## Ru(0001)-(2×2) with 0.25 ML of O in hcp sites, S atom (bonded to 4 F, and to 2 Ru of the surface) of intact adsorbed SF4, adsorbed at an areal density of 0.99/nm²
PBEsol ΔSCF on r2SCAN+rVV10 geometries results
remark: its lab check passed, but had no case like this; at best metastable, as a reacted form is lower; a bond of the surface opens
core-level S 2p3/2 binding energy (from the Fermi level, calibrated to one measured line): 166.55 eV

## Ir_2 on unpassivated Si(100) p(2×2) (buckled-dimer reconstruction), best structure found, including reacted configurations
GGA-PBEsol results
remark: the same calculation in r2SCAN+rVV10 missed its lab check; may include a change of the surface itself; an atom lies within the surface; another search's cluster is lower in this method; it reacts with the surface, and a lower structure may well be missing
binding energy per atom against isolated adatoms (positive if bound): 0.15 eV
energy per atom relative to the bulk metal: 0.18 eV

## TiN(001)/a-Ta₂O₅/TiN(001) stack, model's 9 N atoms bonded to five Ti and one Ta in the electrode in a stack
PBEsol on r2SCAN geometries results
remark: atoms' shifts narrowly missed their lab check; one small model of the interface
mean initial-state N 1s binding-energy shift (relative to the mean line inside the electrode): 0.20 eV
lowest initial-state N 1s binding-energy shift (relative to the mean line inside the electrode): -0.01 eV
highest initial-state N 1s binding-energy shift (relative to the mean line inside the electrode): 0.41 eV

## h-BN [P6₃/mmc, No. 194], (C_N + Hᵢ) complex, at the measured lattice, charge -1, spin 1/2, about C3v symmetry, nucleus: H with 1 C at 1.29 Å, part of the defect and with the most spin
HSE06 hybrid DFT results
remark: this charge is never the stable one
isotropic ¹H hyperfine coupling a: 230 MHz
axial ¹H hyperfine coupling b (A∥ = a + 2b): 20.9 MHz
net spin on the atom (in its Voronoi cell): 0.189 electrons
net s spin on the atom (in its PAW sphere): 0.060 electrons
net p spin on the atom (in its PAW sphere): 0.011 electrons

## o-HfO₂ [Pca2₁, No. 29], (Sc_Hf + Vac_O) complex, charge +2, spin 1/2, on the O site with 3 Hf at a mean 2.10 Å, about C1 symmetry, nucleus: Sc with 6 O at 2.05 to 2.26 Å, part of the defect, 2.26 Å from the atom with the most spin
HSE06 hybrid DFT results
remark: transition-metal guests' couplings missed their lab check; the electron may be partly the host's own
isotropic ⁴⁵Sc hyperfine coupling a: -8.79 MHz
axial ⁴⁵Sc hyperfine coupling b (A∥ = a + 2b): 0.93 MHz

## thermal ALD of Ir on Ir(111) from Ir(hfac)(CO)2, then SiH(CH3)3, doses: 10 Pa for 2 s then 100 Pa for 10 s, with 5 s purges, hfac: hexafluoroacetylacetonate
a mean-field microkinetic model on rev-vdW-DF2 (worse than guessing on published processes) results
remark: this model missed its lab check; the model has no sink for the precursor's carbon, so any that stays limits growth; no growth of Ir, with solid C favoured; that may be false, as this functional puts deposition too far uphill
net Ir growth per cycle (400 °C): 0.00 atoms/nm²

## MgO, (Na_Mg + Hᵢ) complex, charge -1, spin 1/2, about C3v symmetry, nucleus: O with 1 H at 1.95 Å, 5 Mg at 1.98 to 2.17 Å and 1 Na at 2.30 Å, 1.95 Å from the atom with the most spin, mean of 3 alike
PBEsol on HSE06 geometries results
remark: this charge is never the stable one
isotropic ¹⁷O hyperfine coupling a: -76.1 MHz
axial ¹⁷O hyperfine coupling b (A∥ = a + 2b): -17.9 MHz
quadrupole coupling eQVzz/h of ¹⁷O: 1.19 MHz
net spin on the atom (in its Voronoi cell): 0.112 electrons

## bare a-Al₂O₃, one impact of a neutral 25 eV Ar atom, perpendicular impact on a slab at 0 K, lateral offsets of 0.83 Å from O lying 1.5 Å below the uppermost host atom and 1.21 Å from Al lying 1.9 Å below it, depth negative above that atom
r2SCAN molecular dynamics results
remark: one trajectory, not a mean; a learned potential made the glass
gain in potential energy (at 248.6 fs): 8.95 eV

## silicon adatom on the silicon-terminated (112) face of MoSi₂ (C11b), surface atoms displaced to the lowest-energy structure found in the as-cut cell
RPBE + transition-state theory with r2SCAN vibrations results
remark: the same calculation in r2SCAN missed its lab check on pure metals' adatoms; may depend on the cell's size; this form of the face wouldn't be stable in equilibrium
log10 of the defect's own diffusion coefficient in cm²/s at 300 °C (across [11-1]): -7.5

## hydroxylated (111) surface of bixbyite-type In₂O₃ with a bridging OH coverage of 3.4 nm⁻², C atom (in C12H33HfN4; bonded to 3 H and N; C-N 1.48 Å) of reacted Hf(NEtMe)4 (turned into C12H33HfN4 (with H from the slab, on O)), adsorbed at an areal density of 0.56/nm²
PBEsol ΔSCF on r2SCAN+rVV10 geometries results
remark: not checked against measurements; other products may be lower
core-level C 1s binding-energy shift (relative to C bonded to 3 H and N in gaseous Hf(NEtMe)4, a mean over 4 such atoms): -0.24 eV

## Cl migration along the Σ9 (221)[1-10] symmetrical tilt grain boundary in fcc Rh
GGA-PBEsol results
remark: the same calculation in r2SCAN missed its lab check
migration barrier of the pair of substitutional Cl and a vacancy on Rh sites (along [1-10]): 1.38 eV
migration barrier of the pair of substitutional Cl and a vacancy on Rh sites (along [11-4]): 1.56 eV
migration barrier of the Cl interstitial or interstitialcy (along [1-10]): 0.61 eV
migration barrier of the Cl interstitial or interstitialcy (along [11-4]): 2.78 eV

## gaseous Mn(O2CH)2, name: bis(formato)manganese
CCSD(T)//ωB97X-D3(BJ) results
remark: not checked against measurements; a ground state's spin is unsure
adiabatic electron affinity: 0.57 eV
anion vertical detachment energy: 1.74 eV

## AsGa, (B_Ga + Cu_Ga) complex, charge -1, Cs symmetry, local vibrational mode: the 3rd highest of 3
r2SCAN meta-GGA results
remark: a nearby empty level may soften the modes too much
isotope shift of the harmonic wavenumber (¹⁰B in place of ¹¹B at the defect's B): 21.6 cm-1

## perovskite CaTiO₃ with 1 In and 1 Ta both substituting for Ti per 8 formula units, most stable configuration found, fully relaxed, P1 symmetry, pseudocubic a ≤ b ≤ c, clamped single-domain values at 0 K
r2SCAN+rVV10 with PBEsol's Born charges and ε∞ results
remark: this method missed its lab check; the cell is polar, so this may be a frozen ferroelectric's response; r2SCAN+rVV10 overestimates undoped CaTiO3's permittivity
permittivity between fields of ±1 MV/cm (along a): 134
polarization induced by 1 MV/cm (along a, in the stiffer sense): 8.95 μC/cm²
energy density stored at 1 MV/cm (along a, in the stiffer sense): 3.97 J/cm³
polarization induced by 1 MV/cm (along a, in the softer sense): 14.52 μC/cm²
energy density stored at 1 MV/cm (along a, in the softer sense): 5.58 J/cm³

## vitreous La₂Si₂O₇, one N2 molecule, at the limiting aperture of a single model cell, centered 1.68 Å from the closest atom of the undeformed glass, with a nearest contact of 2.44 Å from diffusant N to network O
rev-vdW-DF2 on r2SCAN+rVV10 geometries results
remark: not checked against measurements; a learned potential made the glass; bonds of the glass change; what the saddle joins is unconfirmed; the barrier is only a lower bound for its path; one of the path's saddles is unconfirmed, so the barrier may be too low
barrier to permeation (highest point of the easiest path through the glass, relative to the free gas): 2.32 eV
barrier to diffusion (highest point of the easiest path through the glass, relative to the lowest site): 1.84 eV

## fourth intermediate in the aqueous cleavage of the Si-Si bond of SiH(NH2)2-SiH3 (a cluster model of silicon-rich nitride) by HF, 3 further explicit waters, etchant at 1 mol/L, associative path; at this point: with the bond broken and a new group on the center
B3LYP-D4/C-PCM results
Si-Si distance (bond to the leaving group): 4.913 Å

## fluorinated bixbyite Y₂O₃(111) (3.1 bridging F/nm²) after adsorption of 1.0 HF/nm², removal of one surface atom as YF3(g), 1.94 nm^2 surface supercell
r2SCAN+rVV10 results
remark: not checked against measurements; an upper bound
removal energy (at the easiest site found, with any ligands taken from the surface): 8.60 eV

## Ag diffusion along the coincidence interface of Cu(111) with Ti(0001), matched at 4:3 surface cells, rotated by 30°, Ti strained by -0.6% and -0.6%
RPBE results
remark: the same calculation in r2SCAN missed its lab check; an idealized interface
energy of the substitutional Ag above the most stable state of Ag there: 0.00 eV
energy of the pair of substitutional Ag and a vacancy on Cu sites above the most stable state of Ag there: 0.60 eV

## rutile O₂Sn [P4₂/mnm, No. 136], Caᵢ migration, path: the lowest for long-range travel along one line, charge +2
HSE06 hybrid DFT results
remark: not checked against measurements
lowest principal value of the saddle's elastic dipole less the ground state's orientation average (positive if it expands the crystal): -2.7 eV
middle principal value of the saddle's elastic dipole less the ground state's orientation average (positive if it expands the crystal): 0.8 eV
highest principal value of the saddle's elastic dipole less the ground state's orientation average (positive if it expands the crystal): 0.8 eV

## α-cristobalite SiO₂(101) surface with 4.9 single silanols/nm², etch step (*O)SiF2(CH3) + HF(g) + NH3(g) → *OH + NH3(g) + SiF3(CH3)(g) (HF breaking the last Si-O back bond, with NH3 as the proton's relay), supercell cross-section 1.63 nm²
HSE06-D3(BJ)//r2SCAN+rVV10 with a ωB97M-V cluster correction results
remark: r2SCAN+rVV10 missed its lab check on barriers; a barrierless path may exist; a higher saddle may lie on the way; the saddle covers only a later part of the step; the saddle covers only part of the step
reverse barrier (from the adsorbed products): 0.19 eV

## gaseous SiH3(dmae), name: (2-dimethylaminoethoxy)silane
binary-encounter-Bethe (BEB) theory on G0W0 levels//ωB97X-D3(BJ) results
remark: not checked against measurements
electron-impact ionization rate coefficient (Maxwellian electrons, kT = 2 eV): 4.2e-16 m³/s
electron-impact ionization rate coefficient (Maxwellian electrons, kT = 3 eV): 3.5e-15 m³/s
electron-impact ionization rate coefficient (Maxwellian electrons, kT = 5 eV): 2.4e-14 m³/s
electron-impact ionization rate coefficient (Maxwellian electrons, kT = 10 eV): 1.3e-13 m³/s

## OSi2≡Si• centre near the SiO₂ interface on Si(001) (model 3), 0.7 Å into the Si from interface 2, total charge 0, reaction: Si-H + HF → Si-F + H2
HISS + transition-state theory with a kT/h prefactor results
remark: one path at one site in one model; an end point may not be fully relaxed; the products have a lower arrangement; not checked against measurements
log10 of the zero-point-corrected reverse rate per second (at 125 °C): -7.6
log10 of the zero-point-corrected reverse rate per second (at 400 °C): 1.0

## bare Co(0001) surface, F atom (bonded to W, and to Co of the surface; F-W 1.94 Å, F-surface Co 2.14 Å; one of 2 alike) of intact adsorbed WF6, adsorbed at an areal density of 1.19/nm²
RPBE ΔSCF on r2SCAN+rVV10 geometries results
remark: its lab check passed, but had no case like this; partly dissociated, with a bond stretched by over 18%
core-level F 1s binding energy (from the Fermi level, calibrated to one measured line): 684.31 eV

## CuI/θ-CuAl₂(001) (Al termination, H precoverage 19.2 nm⁻²), cell cross-section 1.46 nm^2
rev-vdW-DF2 results
shortest bond from adsorbate Cu to surface Al: 2.50 Å
shortest bond from adsorbate Cu to surface Cu: 2.60 Å
shortest bond from adsorbate I to surface Al: 2.63 Å
Cu-I bond length within the adsorbate: 2.72 Å